compacted amorphous SiO$_2$, one HCl molecule by transition-state theory on rev-vdW-DF2 on r2SCAN+rVV10 geometries (remark: not checked against measurements; the glass is a bond-switching model; for the intact gas, which may also react with the glass; uncertain by an order of magnitude or more; a real film may be far more permeable; in some cells the top is approximate, as no saddle converged) -> lg P at 25 °C (permeability P in mol/(m·s·Pa), dilute permeant, median over 5 cells) -56.0, lg P at 200 °C (permeability P in mol/(m·s·Pa), dilute permeant, median over 5 cells) -41.2, lg P at 400 °C (permeability P in mol/(m·s·Pa), dilute permeant, median over 5 cells) -33.7, lg P at 900 °C (permeability P in mol/(m·s·Pa), dilute permeant, median over 5 cells) -26.0